r2SCAN molecular dynamics gives the W recoil in WS2 (2H polytype, 6-fold S-coordinated, 150-atom supercell at 0 K, r2SCAN+rVV10 lattice constants, recoil along [0.69 0.31 -1 -0.51], 31° from the nearest bond direction, impact parameter 1.2 Å to the S atom 2.1 Å ahead, single trajectory at a 17.2 eV recoil) a time of maximum E_pot of 231.9 fs, a distance of the primary knock-on atom (PKA) from its initial position when the potential energy is highest of 3.07 Å, a minimum S–S distance reached in the cell of 2.34 Å, a shortest S-W interatomic distance in the supercell during the trajectory of 1.97 Å and a minimum W–W distance reached in the cell of 2.35 Å.